Computed values

[r²SCAN+D3(BJ)] Be1 S2 Zn1 (100) surface (Pna2_1), film thickness 6.2 Å: E_vac − E_CBM = 2.83 eV
[LDA] N3 Sc1 Y2 (11-20) surface (P-3m1), film thickness 6.7 Å: E_vac − E_CBM = 2.35 eV
[r2SCAN] HgC4N2H4Br2 (C2/m) (remark: doubtful): length of lattice vector b = 7.858 Å, mean NN distance = 1.479 Å
[HSE06] Ge1 Ni2 Pt4 Si2 (Pm): density of states within about 0.4 eV of the Fermi energy = 0.166 states/eV per atom
[PET-MAD-S 1.6 (machine-learned potential)] Au1 S2 Sc4 Se1 (P2/m), neutral v(Se), 32-atom supercell, elemental reference states: formation enthalpy = 3.89 eV
[PBEsol] Al1 Mg1 Si3 Sr1 (P3m1): density of states within about 0.4 eV of the Fermi energy = 0.382 states/eV per atom, formation energy referenced to the P6/mmm phases of SrMgSi4 and SrMgAl4 = -39.80 meV/atom
[PET-OMat-S (machine-learned potential)] Ag4 Cu5 (Cm), Co(Cu) (site 2 of 5), 1 of 20 replaced: energy of substitution = 0.82 eV
[r²SCAN+SOC] Al6 Hf5 Nb1 Pd4 (Amm2): density of states within about 0.4 eV of the Fermi energy = 0.534 states/eV per atom
[HISS] Ir1 Sc2 (Fd-3m), W(Sc) (6-fold site), 1 of 16 replaced: density of states within about 0.4 eV of the Fermi energy = 0.619 states/eV per atom
[r²SCAN+rVV10] B1 Cu2 In1 S4 (I-4), Sb(S), 1 of 20 replaced: total magnetic moment per cell = 1 Bohr magnetons, maximum local spin moment = 0.127 Bohr magnetons
[PBEsol] ordered In0.5Ga0.5S0.25Te0.75 (11-20) surface (R3m), film thickness 4.1 Å: mean NN distance = 2.696 Å, geometric slab thickness excluding atomic radii = 2.907 Å, minimum interatomic distance = 2.506 Å
[HSE06] Ag2 Cu7 (11-20) surface (R-3), film thickness 6.8 Å: theoretical bandgap energy = 0.00 eV
[vdW-DF3-opt1] N7 Nb4 Ta1 V2 (P-6m2): incompressibility = 333 GPa
[r²SCAN0] boron nitride (BN) (F-43m), Ga(B), 1 of 27 replaced: theoretical largest energy gap near the Fermi level = 6.691 eV, theoretical energy of the lowest unoccupied state relative to the highest occupied state = 6.691 eV; vs experiment: undoped BN (cubic, F-43m): band gap 6.4 eV
[r2SCAN] Cu2PS4 (I-42m): E_f = -0.35 eV atom⁻¹
[BEEF-vdW] Cr1 Ga1 Ir1 Ru1 (110) surface (F-43m), film thickness 8.4 Å (remark: not the ground state): workfunction = 4.87 eV
[r²SCAN+rVV10] Au8 Mg2 Pd1 (001) surface (C2/m), film thickness 6.2 Å: workfunction = 4.86 eV
[HSE06] Cd1 Pb5 S3 Se3 (Pmm2), neutral Li(i), 24-atom supercell, elemental reference states (remark: doubtful: it includes the strain energy of another functional's geometry): formation enthalpy = -0.12 eV
[PBEsol] Ta1 Ti1 W2 (P-3m1), neutral v(W) (next to 4 Ta, 3 Ti and 1 W), 36-atom supercell, elemental reference states: formation enthalpy = 2.86 eV
[HSE06] trigonal Na3InCl6: theoretical min. direct gap = 5.398 eV
[HSE06] molybdenum disilicide (MoSi2), (101) surface slab, thickness of about 12 Å, with substitution of the outermost Si by Al: workfunction = 4.40 eV
[GAM] Ca3 Li4 N6 Si2 (C2/m), neutral N(i), calculated in a cell of 30 atoms: total magnetic moment per cell = 1 Bohr magnetons, maximum local spin moment = 0.293 Bohr magnetons
[HSE06] As1 Ba2 Ge1 N1 (P2_1/m), neutral v(As), 40-atom supercell, elemental reference states (remark: doubtful: it includes the strain energy of another functional's geometry): formation enthalpy = 2.47 eV
[PBEsol] RbMgAgTe2 (I-4m2): shear modulus (VRH average) = 10.85 GPa, E_Hill = 28.16 GPa, elastic stiffness coefficient c11 = 53.45 GPa, elastic stiffness coefficient c12 = 8.93 GPa, elastic stiffness coefficient c13 = 12.69 GPa